{"formula": "tungsten niobium oxide WNbO4", "sg": "Cmmm, #65", "xc": "PBEsol", "ΔEf [eV atom⁻¹]": -2.3}
{"formula": "GeSiN2O (010)", "sg": "Cm, #8", "case": "film 9.0 angstroms in thickness", "xc": "PBE", "EA [eV]": 4.7}
{"formula": "Ta3CN2 (010)", "sg": "Ama2, #40", "case": "film 4.5 angstroms in thickness", "xc": "PBEsol", "E_vac − EF [eV]": 4.4}
{"formula": "Hf5CN4", "sg": "R-3m, #166", "case": "V_Hf^× center (site 3 of 3), 30-atom supercell, elemental reference states", "xc": "PW91", "remark": "doubtful: it includes the strain energy of another functional's geometry", "defect formation enthalpy ΔHf [eV]": 1.7}
{"formula": "rhombohedral Sb (0001)", "case": "film 14.7 angstroms in thickness", "xc": "LDA", "calculated energy gap [eV]": 0.0, "experiment": "bulk Sb (amorphous): band gap = 0.1 eV"}
{"formula": "Sn2GePb (11-20)", "sg": "P3m1, #156", "case": "film 9.0 angstroms in thickness", "xc": "LDA", "remark": "doubtful: it includes the strain energy of another functional's geometry", "surface energy σ [J/m2]": 0.5}
{"formula": "bcc Cr", "case": "Ti_Cr center, 1-in-32 replacement", "xc": "PET-OMat-S (machine-learned potential)", "substitution energy [eV]": 0.0}
{"formula": "MoGeSi", "sg": "I4mm", "case": "(100) surface, 8.2 Å film", "xc": "PBE", "E_vac − EF [eV]": 4.7}
{"formula": "Mg2FeClBr5", "sg": "P3m1, #156", "xc": "r²SCAN+rVV10", "electronic density of states near the Fermi level (within about 0.4 eV) [states/eV per atom]": 0.247, "spin polarization around the Fermi energy [%]": -100, "maximum local spin moment [μB]": 3.581}
{"formula": "Ge2Sb2Se2TeS2", "sg": "Cm, #8", "xc": "PBE", "remark": "doubtful: the cell and its end members may not have kept one structure", "ΔH_mix relative to Ge2Sb2Se2Te3 (Cm) and Ge2Sb2Se2S3 (Cm) [meV per atom]": 13.87}
{"formula": "Hf2Zr2CN3", "sg": "R3m", "case": "O substituting for N (next to 3 Hf and 3 Zr), 16.7% O", "xc": "PBE", "unit cell dimension a [Å]": 3.256, "cell parameter along the c axis [Å]": 31.79, "average nearest-neighbor distance at the 6-coordinate dopant site [Å]": 2.323, "per-atom volume change ΔV/V0 [%]": 0.122}
{"formula": "niobium tungsten molybdenum sulfide NbW2MoS8", "sg": "P-6m2, #187", "case": "As_S center (site 1 of 4), 1-in-24 replacement", "xc": "optB88-vdW", "remark": "doubtful: it includes the strain energy of another functional's geometry", "substitution energy [eV]": 2.4}